DFT results

Within r2SCAN+rVV10, a free-standing (112) film of 8 cation layers cut from tetragonal (P42/nmc) Hf0.5Zr0.5O2 (indexed on a 3.6 × 3.6 × 5.2 Å cell, Hf and Zr in alternate planes, with 3 HCl taken up on each face per 37 Å² cell) (remark: not checked against measurements; it may have no barrier to the lower form; sensitive to the arrangement of H; only metastable) is found to have a cation Bader charge averaged over cation layer 1 (layer 1 at the face with the higher vacuum level) of 2.64 e, a cation Bader charge averaged over cation layer 2 (layer 1 at the face with the higher vacuum level) of 2.65 e, a cation Bader charge averaged over cation layer 3 (layer 1 at the face with the higher vacuum level) of 2.70 e, a cation Bader charge averaged over cation layer 4 (layer 1 at the face with the higher vacuum level) of 2.67 e, a cation Bader charge averaged over cation layer 5 (layer 1 at the face with the higher vacuum level) of 2.69 e and a cation Bader charge averaged over cation layer 6 (layer 1 at the face with the higher vacuum level) of 2.67 e.